Computed values

With DFT (r2SCAN), we obtain for KHg2-type SrAl2 (r2SCAN structure, axes a < c < b) a ρλ along the a axis at constant λ of 35.2 ×10⁻¹⁶ Ω m², a product of bulk resistivity and electron mean free path for current along b, with constant mean free path of 83.2 ×10⁻¹⁶ Ω m², a c-axis ρ₀λ figure of merit in the constant-mean-free-path approximation of 64.2 ×10⁻¹⁶ Ω m² and a resistivity-mean free path product ρλ in the constant-λ approximation (from the orientationally averaged conductivity) of 53.5 ×10⁻¹⁶ Ω m².
With PBE0-D3(BJ)//ωB97X-D3(BJ), we obtain for the gas-phase ion-pair formation e⁻ + GeCl2(NEtMe) → GeCl(NEtMe)⁺ + Cl⁻ + e⁻ (remark: not checked against measurements) a thermodynamic threshold (T = 0 K) of 6.74 eV.
Calculations on Ir(CH2CCH2)(CO)3 adsorbed on Si-terminated IrSi(011) (axes b < a < c) with RPBE//rev-vdW-DF2 (remark: the same calculation in rev-vdW-DF2 missed its lab check) yield a reaction energy to form it from solid iridium and gaseous CH4, H2O and H2 of 9.04 eV.
Calculations on aqueous-phase rupture of the Si–O linkage in SiF3-OSiH3, a cluster mimicking SiO2, by HF2⁻ in the presence of NH4⁺ (3 further explicit waters, etchant at 1 mol/L, its parts already together, associative path) with ωB97M-V/C-PCM//B3LYP-D4 (remark: this method missed its lab check; the change with temperature is unreliable) yield a log10 of the pseudo-first-order Eyring rate constant per bond in s⁻¹ at 80 °C and 1 mol/L preassociated etchant of 7.1.